Computed values

Within DFT-r2SCAN, Zr$_{2}$GeAs$_{3}$ (P$\bar{4}$m2) is found to have an average Bader charge of Zr of 1.68 e, an average Bader charge of Ge of -0.33 e and an average Bader charge of As of -1.01 e. Ge2 Hf2 Pd1 Zn1 (Pmc2₁, #26) was studied in DFT-r2SCAN, where its average Bader charge of Hf equals 1.48 e, its average Bader charge of Pd equals -0.86 e, its average Bader charge of Zn equals 0.01 e and its average Bader charge of Ge equals -1.06 e. Mg$_{6}$HfS$_{8}$ (Fm$\bar{3}$m) was studied in DFT-r2SCAN, where its average Bader charge of Mg equals 1.71 e, its average Bader charge of Hf equals 2.29 e and its average Bader charge of S equals -1.57 e. Sr3CuZn2 (Pnma) was studied in DFT-r2SCAN, where its average Bader charge of Sr equals 1.21 e, its average Bader charge of Cu equals -1.02 e and its average Bader charge of Zn equals -1.31 e. Hf$_{3}$GeC (Cmcm) was studied in DFT-r2SCAN, where its average Bader charge of Hf equals 1.39 e, its average Bader charge of Ge equals -1.87 e and its average Bader charge of C equals -2.29 e. Cs5Fe3O6 (P212121) was studied in r2SCAN+U, where its average Bader charge of Cs equals 0.80 e, its average Bader charge of Fe equals 1.37 e and its average Bader charge of O equals -1.35 e. Ba$_{2}$Ag$_{3}$AuGa$_{4}$ (P$\bar{4}$m2) was studied in DFT-r2SCAN, where its average Bader charge of Ba equals 1.29 e, its average Bader charge of Ag equals -0.58 e, its average Bader charge of Au equals -0.94 e and its average Bader charge of Ga equals 0.02 e. Co$_{3}$Ni$_{12}$Pt (P4/mmm) was studied in DFT-r2SCAN, where its average Bader charge of Co equals 0.23 e, its average Bader charge of Ni equals 0.00 e and its average Bader charge of Pt equals -0.69 e.